Computed values

* CoPt2Cu2 in R-3m: r2SCAN K$_0$ 205 GPa
* Bi1 C1 Y3 in P4/mbm: r2SCAN D(E) averaged from about 0.2 eV below to about 0.2 eV above E$_F$ 0.609 states/eV per atom
* Ge1 Si7 Sn4 in P1, Bi$_\text{Sn}$ center (site 2 of 4), 1 in 12: HSEsol D(E) averaged from about 0.4 eV below to about 0.4 eV above E$_F$ 0.125 states/eV per atom
* Ga1 In3 N4 in I$\bar{4}$2m: MACE-MPA-0 (machine-learned potential) C44 80.52 GPa, Voigt-Reuss-Hill Poisson ratio ν$_{VRH}$ 0.308, Vickers hardness H$_V$ from an empirical formula 8.489 GPa, v$_L$ (polycrystal) 5.561 km s⁻¹, transverse sound velocity v$_t$ of the polycrystalline aggregate 2.929 km s⁻¹, Debye temperature derived from elastic moduli 396.3 K
* As1 Ge2 Ni9 in P4/mmm, Bi$_\text{Ge}$ center, 1 in 8: HSEsol (remark: doubtful: the average over energy may be far from the value at the Fermi level itself, and can even change the other way) D(E) averaged from about 0.4 eV below to about 0.4 eV above E$_F$ 0.328 states/eV per atom
* La2 Ni1 O6 Ti1 (11$\bar{2}$0) in R$\bar{3}$, 5.6 Å film: HSE06 (remark: not the ground state) surface energy σ 0.96 J/m²
* K2 Sb1 Te4 Y1 in P2/m, neutral Sb$_\text{Y}$ center, 32-atom cell, from the pure elements: BLYP (remark: doubtful: it includes the strain energy of another functional's geometry) energy of formation 3.97 eV
* As1 Ga3 In1 N3 in Cm: HSE06 D(E) averaged from about 0.2 eV below to about 0.2 eV above E$_F$ 0.032 states/eV per atom
* F4 Ni1 Sr1, (010) surface slab, about 7 Å thick (on the ordered crystal's own axes), with Br for the outermost F: BEEF-vdW highest spin moment of any atom 1.621 μB
* Bi3AsS3 in P21/m: r2SCAN cell parameter a 8.308 Å, unit cell dimension b 4.132 Å, lattice parameter c 11.63 Å
* Ga1 O4 V1 (001) in C2/m, 6.2 Å film: HISS E$_{vac}$ − E$_{CBM}$ 3.99 eV
* Co4 Fe4 Ni4 Pd3 Pt1 in C2/m: PET-OMat-S (machine-learned potential) transverse sound velocity v$_t$ of the polycrystalline aggregate 2.903 km s⁻¹, Debye temperature derived from elastic moduli 416.0 K
* Co2 Pt1 (001) in I4$_1$/amd, 5.5 Å film: N12 D(E) averaged from about 0.2 eV below to about 0.2 eV above E$_F$ 1.565 states/eV per atom, spin polarization near the Fermi level -68.10 %, highest spin moment of any atom 1.830 μB
* Cd1 S3 Zn2 in Cm, In$_\text{Cd}$ center (site 2 of 2), 1 in 6: r2SCAN cell parameter a 14.64 Å, unit cell dimension b 3.904 Å, lattice parameter c 9.458 Å, average nearest-neighbor distance at the 4-coordinate dopant site 2.590 Å, atomic volume change ΔΩ/Ω$_0$ 0.844 %
* Co2 Ni1 Si5 V1 in P3m1: PBEsol C33 295.8 GPa, C44 72.64 GPa, Voigt-Reuss-Hill Poisson ratio ν$_{VRH}$ 0.315, v$_L$ (polycrystal) 7.476 km s⁻¹, transverse sound velocity v$_t$ of the polycrystalline aggregate 3.888 km s⁻¹, Debye temperature derived from elastic moduli 554.0 K
* Al10 Mo1 W1 in P312, neutral V$_\text{Al}$ center (site 2 of 5), 36-atom cell, from the pure elements: MACE-MPA-0 (machine-learned potential) energy of formation 1.55 eV
* Al4 Ge3 Mn4 Si1 in I4mm: PBEsol+DMFT largest long-lived d-shell local moment in the paramagnetic state 1.654 μB, largest instantaneous d-electron local moment 2.403 μB
* Ag1 As2 Li1 Ra1 (100) in I$\bar{4}$m2, 6.9 Å film: PBEsol D(E) averaged from about 0.2 eV below to about 0.2 eV above E$_F$ 0.297 states/eV per atom
* Ag1 Ge2 La2 Pd1 in P$\bar{6}$m2, neutral V$_\text{Pd}$ center, 24-atom cell: r2SCAN+SOC D(E) averaged from about 0.4 eV below to about 0.4 eV above E$_F$ 0.549 states/eV per atom
* C4 Ta2 Ti1 W1 (100) in I$\bar{4}$m2, 11.0 Å film: rMS-RPBEl (remark: doubtful: it includes the strain energy of another functional's geometry) surface energy σ 1.37 J/m²
* Ti2MoWAg6Al6 in Fmmm: PBEsol calculated bandgap energy 0.00 eV
* Bi1 Ca1 Li1 (100) in Pnma, 15.4 Å film: HSE06 calculated bandgap energy 0.87 eV
* F6 Mn2 Sr1 (010) in C2/m, 8.1 Å film: r2SCAN (remark: not the ground state) surface energy σ 0.46 J/m²
* CaMnIn4S8 in R3m, Ga substituting for In (4-fold site), 1 in 8: r2SCAN (remark: not the ground state) D(E) averaged from about 0.4 eV below to about 0.4 eV above E$_F$ 0.108 states/eV per atom, spin polarization near the Fermi level 94.70 %, total magnetization of the cell 9.977 μB, highest spin moment of any atom 4.451 μB